With rSCAN, we obtain for substitutional sulfur on the arsenic site ($\mathrm{S_{As}}$) in rhombohedral ScAlAs$_2$ (No. 166) (doped with 25% sulfur) a near-Fermi-level density of states (DOS, window half-width ≈ 0.4 eV) of 0.352 states/eV per atom.
Experiment gives Mo (Im-3m) a mean surface energy of 1.96 J/m² (at melting point). With GGA-PBE, we obtain for the (001) surface of Mo (Im-3m) (12.6 Å film) a surface energy per unit area of 3.21 J/m².
Calculations on substitutional indium on the germanium site ($\mathrm{In_{Ge}}$) in monoclinic ordered Si$_{0.875}$Ge$_{0.125}$ (No. 8) (site fraction 1/4) with GGA-PBEsol (remark: doubtful: it includes the strain energy of another functional's geometry) yield a substitution energy of 1.21 eV.
With GGA-PBE, we obtain for hexagonal Mg$_3$Au(0001) surface (No. 194) (17.1 Å thick layer) a near-Fermi-level density of states (DOS, window half-width ≈ 0.2 eV) of 0.344 states/eV per atom.